Calculated properties

r2SCAN predicts that a (0 0 1) slab of YAu3 in Pmmn, #59 (15.3 Å film) has an electronic density of states near the Fermi level (within about 0.2 eV) of 0.473 states/eV per atom.
TM predicts that Pd2AuZn6 in P-62m, #189 has an electronic density of states near the Fermi level (within about 0.2 eV) of 0.306 states/eV per atom.
HSEsol gives Y3NiCu2Al3 in P-62m, #189 an electronic density of states near the Fermi level (within about 0.2 eV) of 0.574 states/eV per atom.
HSE12s predicts that a (0 0 1) slab of Pt5PdCu6 in P2/m, #10 (6.5 Å film) has an electronic density of states near the Fermi level (within about 0.2 eV) of 0.340 states/eV per atom.
PBEsol predicts that the (110) surface of Sc2PdAg in Fm-3m (9.4 Å film) has an electronic density of states near the Fermi level (within about 0.2 eV) of 0.912 states/eV per atom.
r2SCAN gives the (110) surface of WRu3Al2 in P4/mmm (8.5 Å film) an electronic density of states near the Fermi level (within about 0.2 eV) of 0.564 states/eV per atom.
r2SCAN predicts that a (101) slab of Ag6Al (about 9 Å thick ({771} on the underlying cubic axes), with Au for the outermost Ag) (remark: doubtful) has an electronic density of states near the Fermi level (within about 0.2 eV) of 0.288 states/eV per atom.
HSE06 predicts that the (110) surface of Ta2Ru in P4/mmm (6.7 Å film) (remark: doubtful) has an electronic density of states near the Fermi level (within about 0.2 eV) of 0.697 states/eV per atom.
PBEsol predicts that TaCo5 in Cmmm has an electronic density of states near the Fermi level (within about 0.2 eV) of 1.054 states/eV per atom, a degree of spin polarisation around EF of -41.58 %, an isotropic shear modulus μ (Hill approximation) of 116.5 GPa, an E_VRH of 302.1 GPa, a maximum site-projected spin moment of 1.229 μ_B and a νH of 0.296.
PBEsol gives a (1 1 0) slab of SrCa2Al in P4/mmm, #123 (5.3 Å film) an electronic density of states near the Fermi level (within about 0.2 eV) of 1.034 states/eV per atom.
AM05 predicts that VMnFeCo in F-43m, #216 (remark: doubtful) has an electronic density of states near the Fermi level (within about 0.2 eV) of 0.504 states/eV per atom, a mean Fermi velocity ⟨vF⟩ of 2.471 10⁵ m/s, a degree of spin polarisation around EF of -12.20 % and a maximum site-projected spin moment of 2.239 μ_B.
HSE12 gives a (1 0 0) slab of V7Ru in I4/mmm, #139 (10.5 Å film) an electronic density of states near the Fermi level (within about 0.2 eV) of 0.685 states/eV per atom.
r2SCAN gives a (110) slab of YScIrZn (about 10 Å thick, with Hf for the outermost Sc) an electronic density of states near the Fermi level (within about 0.2 eV) of 0.686 states/eV per atom.
rev-vdW-DF2 predicts that VCrRuGa in F-43m (remark: doubtful) has an electronic density of states near the Fermi level (within about 0.2 eV) of 0.761 states/eV per atom, a mean Fermi velocity ⟨vF⟩ of 2.124 10⁵ m/s, a degree of spin polarisation around EF of -81.78 % and a maximum site-projected spin moment of 2.066 μ_B.
PBEsol gives the (100) surface of Ag8Ge in I4/mmm (4.3 Å film) (remark: doubtful) an electronic density of states near the Fermi level (within about 0.2 eV) of 0.413 states/eV per atom.
LDA gives Li2InSbSe4 in I-4m2, #119 an electronic density of states near the Fermi level (within about 0.2 eV) of 0.127 states/eV per atom.
r2SCAN predicts that a (11-20) slab of CaZnGe in P6_3/mmc, #194 (6.4 Å film) has an electronic density of states near the Fermi level (within about 0.2 eV) of 0.437 states/eV per atom.
PBEsol gives a (11-20) slab of CoAu2CuSn4 in P3m1, #156 (4.1 Å film) an electronic density of states near the Fermi level (within about 0.2 eV) of 0.599 states/eV per atom.
HSE06 gives In3GaTe4 in R-3m an electronic density of states near the Fermi level (within about 0.2 eV) of 0.341 states/eV per atom.
PBEsol predicts that a (100) slab of BaPd2Sb2 (about 7 Å thick, with Ni for the outermost Pd) has an electronic density of states near the Fermi level (within about 0.2 eV) of 0.843 states/eV per atom.
HSE03 gives a (1 0 0) slab of CaRuCuSi2 in I-4m2, #119 (9.9 Å film) an electronic density of states near the Fermi level (within about 0.2 eV) of 0.414 states/eV per atom.
HISS gives a (10-11) slab of Mg2LaAs2 (about 10 Å thick (on the ordered crystal's own axes), with Sb for the outermost As) an electronic density of states near the Fermi level (within about 0.2 eV) of 0.411 states/eV per atom.
LDA predicts that a (1 1 0) slab of RuCuAl3 in I4mm, #107 (6.6 Å film) (remark: doubtful) has an electronic density of states near the Fermi level (within about 0.2 eV) of 0.384 states/eV per atom.
PBEsol gives a (0 0 1) slab of Ti3Cu2Al4 in C2/m, #12 (20.3 Å film) an electronic density of states near the Fermi level (within about 0.2 eV) of 0.611 states/eV per atom.